Calculated properties

crystal & space group & functional & formation enthalpy [eV per atom] \\
\hline
GaNb7O12 & P-1 & r2SCAN meta-GGA & -2.5 \\